compound	symmetry	functional	result
Ti<sub>3</sub>Fe<sub>5</sub>	Im-3m	PBEsol	elastic constant C12 137.7 GPa; elastic constant C44 94.13 GPa; Poisson's ratio (Hill average) 0.295
FeCo<sub>2</sub>Zn	P4/mmm	PBE	elastic constant C12 139.6 GPa; elastic constant C13 144.4 GPa; elastic constant C33 177.0 GPa; elastic constant C44 125.6 GPa; largest spin moment on one atom 2.666 μB; Poisson's ratio (Hill average) 0.309
CoAg	P4/nmm	PBEsol	elastic constant C12 83.37 GPa; elastic constant C13 130.8 GPa; elastic constant C33 186.2 GPa; elastic constant C44 68.73 GPa; largest spin moment on one atom 1.650 μB; Poisson's ratio (Hill average) 0.337